Computed values

Within r²SCAN+rVV10//rev-vdW-DF2, the CH3CH(CH3)CH3 adsorbate on the N/Ti-terminated TiN(100) facet (remark: the same calculation in rev-vdW-DF2 missed its lab check) is found to have an adsorption energy (negative if bound) of -0.49 eV and a formation energy (against CH4(g) and H2(g)) of 1.66 eV.